compound & method & remark & result \\
\hline
Hf/N-terminated HfN(100) with adsorbed CH & rev-vdW-DF2 & the program warned about an electronic state & shortest bond from adsorbate C to surface N 1.49 Å; shortest bond from adsorbate C to surface Hf 2.30 Å; C-H bond length within the adsorbate 1.11 Å \\
N/Ti-terminated TiN(100) with adsorbed CH3CHCHC & rev-vdW-DF2 & - & shortest bond from adsorbate C to surface N 1.42 Å; shortest bond from adsorbate C to surface Ti 2.11 Å; longest C-C bond length within the adsorbate 1.52 Å; longest C-H bond length within the adsorbate 1.11 Å \\